Calculated properties

* scheelite-type silver(I) perrhenate (001) surface, 8.7 Å thick film: SevenNet-0+D3(BJ) (machine-learned potential) surface energy σ 0.38 J/m2
* GeSiO$_4$ (010) surface (space group #7), 21.2 Å thick film: GGA-PBEsol surface energy σ 1.53 J/m2
* Ti2Co4AgAl (space group Cmmm), (100) surface, 9.1 Å film: GGA-PBE (remark: doubtful: it includes the strain energy of another functional's geometry) surface energy σ 2.22 J/m2
* HfZrVN$_3$ (11$\bar{2}$0) surface (space group #156), 6.3 Å thick film: PET-OMat-S (machine-learned potential) surface energy σ 2.22 J/m2
* niobia (010) surface (space group #59), 19.3 Å thick film: SevenNet-0 (machine-learned potential) surface energy σ 0.61 J/m2
* Li$_2$Ag$_2$Cl$_3$Br (11$\bar{2}$0) surface (space group #160), 9.5 Å thick film: GGA-PBEsol surface energy σ 0.24 J/m2
* InGa4As5 (space group I-4), (100) surface, 13.7 Å film: LDA (remark: doubtful: it includes the strain energy of another functional's geometry) surface energy σ 1.08 J/m2
* β-nickel monoaluminide (110) surface, 6.1 Å thick film: GGA-PBEsol (remark: doubtful: it includes the strain energy of another functional's geometry) surface energy σ 1.84 J/m2
* CoFe (001) surface (space group #74), 4.0 Å thick film: MEAM (force field) surface energy σ 2.38 J/m2
* NbTiGe$_2$ (010) surface (space group #65), 9.5 Å thick film: GGA-PBEsol (remark: doubtful: it includes the strain energy of another functional's geometry) surface energy σ 1.26 J/m2
* Sn2SSe (space group Pmn21), (100) surface, 6.2 Å film: PET-MAD-S 1.6 (machine-learned potential) surface energy σ 0.51 J/m2
* ZrTiN$_2$ (110) surface (space group #123), 8.9 Å thick film: rVV10 (remark: doubtful: it includes the strain energy of another functional's geometry) surface energy σ 1.54 J/m2
* GaAl$_3$ (100) surface (space group #11), 19.9 Å thick film: GGA-PBE surface energy σ 0.64 J/m2
* PbSiGe$_2$ (100) surface (space group #31), 8.4 Å thick film: PET-OMAD-S (machine-learned potential) surface energy σ 0.81 J/m2
* TaMoN$_2$ (11$\bar{2}$0) surface (space group #156), 9.2 Å thick film: r²SCAN (remark: doubtful: it includes the strain energy of another functional's geometry) surface energy σ 1.02 J/m2
* Mg$_2$CaSn$_2$S$_5$ (100) surface (space group #139), 8.0 Å thick film: PW91 (remark: doubtful: it includes the strain energy of another functional's geometry) surface energy σ 0.45 J/m2